First-principles data

According to DFT-r2SCAN, ZnGaGeN3 (P21) has a Debye average elastic wave velocity (v_m) of 4.63 km s⁻¹, a max. P-wave velocity V_P over all directions of 8.03 km s⁻¹, a minimum sound velocity over all directions of 3.81 km s⁻¹, an acoustic impedance Z (polycrystal) of 45.0 MRayl and a Cahill minimum thermal conductivity κ_min at 300 K of 1.35 W/mK.